the reaction CH3C(C)C(C)CH2* → CH3C(C)C(C)CH* + H* on Ru(10-11) | rev-vdW-DF2 | transition-state C–H bond length for the bond being broken 1.65 angstrom | magnitude of the TS imaginary frequency with the slab atoms held fixed 886 cm^-1 | net adsorbate charge at the transition state from Bader analysis -1.38 e | E_ZPE(TS) − E_ZPE(IS) -0.16 eV
polar orthorhombic (Pca21) Hf0.5Zr0.5O2 with N on 3.12% of the anion sites and compensating vacancies on 1.56% of the O sites, stress-free, one quasi-random Hf16Zr16O61N2 cell, uniform polarization reversal through the tetragonal structure | HSE06 on r2SCAN+rVV10 geometries | theoretical bandgap (at the transition state) 4.82 eV